| compound | space group | case | theory | remark | result |
|---|---|---|---|---|---|
| HfSiO4 | No. 141 | substitutional Ti impurity at the Hf site adjacent to a missing O atom, energetically preferred configuration in each charge state | HSE06 | the supercell may bias an open shell's anisotropy; not checked against measurements | slope of the formation energy with tensile biaxial strain in the (001) plane (charge +1, Fermi level at the valence band top) 9 meV/%; slope of the formation energy with tensile strain under uniaxial stress along [100] (charge +1, Fermi level at the valence band top, minimum over orientations) -88 meV/%; slope of the formation energy with tensile strain under uniaxial stress along [100] (charge +1, Fermi level at the valence band top, maximum over orientations) 97 meV/% |
| α-Al2O3 | R-3c | Os on Al's site, in its lowest form at each charge | DD-r2SCAN | the supercell may bias an open shell's anisotropy; not checked against measurements | slope of the formation energy with tensile biaxial strain in the (001) plane (charge +1, Fermi level at the valence band top) -112 meV/%; slope of the formation energy with tensile strain under uniaxial stress along [100] (charge +1, Fermi level at the valence band top, minimum over orientations) -49 meV/%; slope of the formation energy with tensile strain under uniaxial stress along [100] (charge +1, Fermi level at the valence band top, maximum over orientations) -22 meV/% |
| rock-salt MgO | - | substitutional Na impurity at the Mg site adjacent to a substitutional Na impurity at the Mg site, energetically preferred configuration in each charge state | HSEsol | the supercell may bias an open shell's anisotropy; not checked against measurements | slope of the formation energy with tensile biaxial strain in the (001) plane (charge 0, minimum over orientations) -176 meV/%; slope of the formation energy with tensile biaxial strain in the (001) plane (charge 0, maximum over orientations) -144 meV/%; slope of the formation energy with tensile strain under uniaxial stress along [110] (charge 0, minimum over orientations) -123 meV/%; slope of the formation energy with tensile strain under uniaxial stress along [110] (charge 0, maximum over orientations) -12 meV/% |
| rhombohedral AlLaO3 | - | substitutional vanadium impurity at the Al site, energetically preferred configuration in each charge state | HSE06 | rough, as the host's stress is far from linear; the supercell may bias an open shell's anisotropy; not checked against measurements | slope of the formation energy with tensile biaxial strain in the (001) plane (charge 0) -144 meV/%; slope of the formation energy with tensile strain under uniaxial stress along [100] (charge 0, minimum over orientations) -40 meV/%; slope of the formation energy with tensile strain under uniaxial stress along [100] (charge 0, maximum over orientations) -24 meV/% |
| baddeleyite-type HfO2 | - | substitutional Sr impurity at the Hf site adjacent to a missing O atom, energetically preferred configuration in each charge state | DD-r2SCAN | the supercell may bias an open shell's anisotropy; not checked against measurements | slope of the formation energy with tensile biaxial strain in the (001) plane (charge -1, Fermi level at the valence band top) -194 meV/%; slope of the formation energy with tensile strain under uniaxial stress along [100] (charge -1, Fermi level at the valence band top) -81 meV/% |
| monoclinic ZrO2 | No. 14 | substitutional Nb impurity at the Zr site adjacent to a substitutional Si impurity at the Zr site, energetically preferred configuration in each charge state | r²SCAN | the supercell may bias an open shell's anisotropy; not checked against measurements | slope of the formation energy with tensile biaxial strain in the (001) plane (charge -1, Fermi level at the valence band top) 73 meV/%; slope of the formation energy with tensile strain under uniaxial stress along [100] (charge -1, Fermi level at the valence band top) -84 meV/% |
| A-La2O3 | - | substitutional Ge impurity at the La site adjacent to a substitutional N impurity at the O site, energetically preferred configuration in each charge state | HSE06 | the supercell may bias an open shell's anisotropy; not checked against measurements | slope of the formation energy with tensile biaxial strain in the (001) plane (charge +3, Fermi level at the valence band top) 83 meV/%; slope of the formation energy with tensile strain under uniaxial stress along [100] (charge +3, Fermi level at the valence band top, minimum over orientations) -72 meV/%; slope of the formation energy with tensile strain under uniaxial stress along [100] (charge +3, Fermi level at the valence band top, maximum over orientations) 76 meV/% |
| alpha-quartz SiO2 | P3221 | C on O's site next to interstitial Na, in its lowest form at each charge | DD-r2SCAN | the supercell may bias an open shell's anisotropy; not checked against measurements | slope of the formation energy with tensile biaxial strain in the (001) plane (charge 0) -103 meV/%; slope of the formation energy with tensile strain under uniaxial stress along [100] (charge 0, minimum over orientations) -61 meV/%; slope of the formation energy with tensile strain under uniaxial stress along [100] (charge 0, maximum over orientations) -18 meV/% |
| rutile SnO2 | No. 136 | substitutional Re impurity at the Sn site, energetically preferred configuration in each charge state | HSE06 | the supercell may bias an open shell's anisotropy; not checked against measurements | slope of the formation energy with tensile biaxial strain in the (001) plane (charge 0) 41 meV/%; slope of the formation energy with tensile strain under uniaxial stress along [100] (charge 0) 9 meV/% |